Q: What does r2SCAN meta-GGA give for CuNa2AsSe2S2 in C2?
A: The formation energy is -0.65 eV per atom.

Task: estimate the r2SCAN meta-GGA result for half-Heusler CuMgSb.
Answer: density 5.89 g/cm³, energy above competing phases -52 meV/atom, cohesive energy 3.05 eV/atom and states at Fermi level 0.11 per eV per atom

Task: estimate the r2SCAN meta-GGA result for CoTi2 in Fd-3m.
Answer: density 5.86 g/cm³, energy above competing phases 65 meV/atom, cohesive energy 4.91 eV/atom and states at Fermi level 0.93 per eV per atom

Task: estimate the r2SCAN meta-GGA result for Nb3Zr3C in Fd-3m.
Answer: volume 18.2 Å³ per atom

Q: What does r²SCAN+rVV10 give for Sn2LaBaO6 in R32?
A: The least plasma energy over polarisations is 3.38 eV, the ratio of the second-greatest to the greatest of the three principal plasma energies is 1, the share of sunlight that a flat surface absorbs is 66 %, the transmittance of daylight through a film 10 nm thick is 95 %, the plasmonic quality −ε1/ε2 at 633 nm is 0.00 and the reflectance at 633 nm is 2 %.

Q: What does r2SCAN meta-GGA give for BaSrAg2O4 in P4/mmm?
A: The calculated band gap is 0.00 eV.

Task: estimate the r2SCAN meta-GGA result for Sc4TaN5 in C2/m.
Answer: bulk modulus 240 GPa

Q: What does r2SCAN meta-GGA give for Al5Ga2In3Sb8As2 in P1?
A: The magnetic moment is 0.00 μB per atom.

Q: What does HSE06 hybrid DFT give for Pd3TeO6 in C2/m?
A: The calculated band gap is 1.69 eV.

Task: estimate the rev-vdW-DF2 result for AgBr2 in P4/nmm.
Answer: magnetic moment 0.00 μB per atom

Task: estimate the r2SCAN meta-GGA result for ZnTi4C3 in P63/mmc.
Answer: formation energy -0.83 eV per atom

Task: estimate the r²SCAN+rVV10 result for nitrosonium hexafluorophosphate in Pc.
Answer: formation energy -2.14 eV per atom